First-principles data

PBEsol with spin–orbit coupling run on bismuth indium telluride (BiIn3Te2) [I4/mmm, No. 139] finished: resistivity rise at 300 K = 0.34 % per K, resistivity at 77 K = 5.5 μΩ cm, resistivity of 8nm wire along best of three axes at 300 K = 37 μΩ cm, current weighted mean free path at 300 K = 7.2 nm, Drude lifetime at 300 K = 6.6 fs, electronic thermal conductivity by Wiedemann Franz at 300 K = 30 W/(m K)